C54 TiGe2 [Fddd] was studied in DFT (PBEsol), where its density of states within about 0.2 eV of the Fermi level equals 0.362 states/eV per atom. The (100) surface of Ag2PdSn [Pmmn] (4.7 Å film) was studied in DFT (r2SCAN), where its density of states within about 0.2 eV of the Fermi level equals 0.521 states/eV per atom. CuInSe2 [R3m] was studied in DFT (LDA), where its density of states within about 0.2 eV of the Fermi level equals 0.136 states/eV per atom. Zr2TiN3 [P-3m1] was studied in DFT (PBEsol), where its density of states within about 0.2 eV of the Fermi level equals 0.337 states/eV per atom. The (100) surface of Hg3In [Pmmn] (5.7 Å film) was studied in DFT (PBEsol) (remark: doubtful), where its density of states within about 0.2 eV of the Fermi level equals 0.326 states/eV per atom. The (110) surface of AlCu [P4/mmm] (5.9 Å film) was studied in DFT (PBEsol), where its density of states within about 0.2 eV of the Fermi level equals 0.362 states/eV per atom. Within DFT (r2SCAN), the (111) surface of Rh (6.6 Å film) is found to have a density of states within about 0.2 eV of the Fermi level of 1.590 states/eV per atom. The (010) surface of PtNiSi2 [Pmc21] (11.5 Å film) was studied in DFT (LDA), where its density of states within about 0.2 eV of the Fermi level equals 0.487 states/eV per atom. Within DFT (r2SCAN), B11 ZrAg [P4/nmm] is found to have a density of states within about 0.2 eV of the Fermi level of 0.543 states/eV per atom and a mean Fermi velocity of 5.052 10⁵ m/s. Within DFT (PBEsol), the (110) surface of NbW4 [I4/mmm] (9.0 Å film) is found to have a density of states within about 0.2 eV of the Fermi level of 0.699 states/eV per atom. The (010) surface of IrPtSi2 [P21/m] (3.6 Å film) was studied in PW91, where its density of states within about 0.2 eV of the Fermi level equals 0.508 states/eV per atom. Within DFT (PBE), ZrNiSi2 [Pmn21] is found to have a density of states within about 0.2 eV of the Fermi level of 0.293 states/eV per atom. Within DFT (PBEsol), the (111) surface of PtAg3 [Pm-3m] (6.9 Å film) (remark: doubtful) is found to have a density of states within about 0.2 eV of the Fermi level of 0.261 states/eV per atom. Within DFT (PBEsol), PtPd3Ni2Si3 [Amm2] is found to have a density of states within about 0.2 eV of the Fermi level of 0.214 states/eV per atom, a shear modulus (Hill average) of 67.69 GPa, a Young's modulus (Hill average) of 183.5 GPa, a Poisson's ratio (Hill average) of 0.355, a longitudinal speed of sound in a polycrystal of 5.446 km/s and a transverse speed of sound in a polycrystal of 2.579 km/s. A (010)-oriented film of FeNiB (about 8 Å thick ({100} on the underlying tetragonal axes), with Mn for the outermost Fe) was studied in DFT (PBE), where its density of states within about 0.2 eV of the Fermi level equals 0.564 states/eV per atom, its spin polarisation near the Fermi level equals -43.77 % and its largest spin moment on one atom equals 3.938 μB. Within DFT (PBE), MnCoB2 [Pmn21] is found to have a density of states within about 0.2 eV of the Fermi level of 0.501 states/eV per atom, a spin polarisation near the Fermi level of -48.05 % and a largest spin moment on one atom of 1.678 μB. The (100) surface of beta-MnO2 (8.9 Å film) was studied in PW91 (remark: not the ground state), where its density of states within about 0.2 eV of the Fermi level equals 0.278 states/eV per atom, its spin polarisation near the Fermi level equals 99.96 % and its largest spin moment on one atom equals 2.859 μB. The (11-20) surface of MgFeB4 [P6/mmm] (4.5 Å film) was studied in DFT (PBE), where its density of states within about 0.2 eV of the Fermi level equals 0.390 states/eV per atom, its spin polarisation near the Fermi level equals 12.13 % and its largest spin moment on one atom equals 0.491 μB. Within DFT (LDA), the (111) surface of L12 ScIn3 (5.1 Å film) (remark: doubtful) is found to have a density of states within about 0.2 eV of the Fermi level of 0.990 states/eV per atom. Within DFT (PBEsol), the (111) surface of W [Im-3m] (14.6 Å film) is found to have a density of states within about 0.2 eV of the Fermi level of 0.434 states/eV per atom. A sheet of MoPI [P63mc] (1 layer) was studied in DFT (LDA) (remark: doubtful: the average over energy may be far from the value at the Fermi level itself, and can even change the other way), where its density of states within about 0.2 eV of the Fermi level equals 1.131 states/eV per atom. Within DFT (PBE), the (010) surface of ordered NiGe0.5Si0.5 [Pmc21] (17.2 Å film) is found to have a density of states within about 0.2 eV of the Fermi level of 0.453 states/eV per atom. Within vdW-DF, Ta2WCN2 [Amm2] is found to have a density of states within about 0.2 eV of the Fermi level of 0.081 states/eV per atom. The (100) surface of RuP [Pnma] (5.5 Å film) was studied in DFT (PBE), where its density of states within about 0.2 eV of the Fermi level equals 1.076 states/eV per atom. Within DFT (PBE), a (100)-oriented film of NbMo (about 8 Å thick, with W for the outermost Mo) (remark: doubtful) is found to have a density of states within about 0.2 eV of the Fermi level of 1.124 states/eV per atom. Within rev-vdW-DF2, a sheet of TiSnTaS6 [R3] (1 layer) is found to have a density of states within about 0.2 eV of the Fermi level of 0.203 states/eV per atom. The (11-20) surface of MoP [P-6m2] (8.1 Å film) was studied in DFT (LDA), where its density of states within about 0.2 eV of the Fermi level equals 0.960 states/eV per atom. Within optB86b-vdW, the (11-20) surface of Bi-I (13.6 Å film) is found to have a density of states within about 0.2 eV of the Fermi level of 0.302 states/eV per atom. Within DFT (LDA), the (100) surface of MoP2 [C2/m] (3.7 Å film) is found to have a density of states within about 0.2 eV of the Fermi level of 0.578 states/eV per atom. Within DFT (PBEsol), the (11-20) surface of Al2CS [R-3m] (4.8 Å film) is found to have a density of states within about 0.2 eV of the Fermi level of 0.254 states/eV per atom. The (100) surface of Ti4CN [I-4m2] (6.2 Å film) was studied in DFT (PBEsol), where its density of states within about 0.2 eV of the Fermi level equals 0.727 states/eV per atom. ordered W0.4Mo0.6 [C2/m] was studied in WC, where its density of states within about 0.2 eV of the Fermi level equals 0.577 states/eV per atom.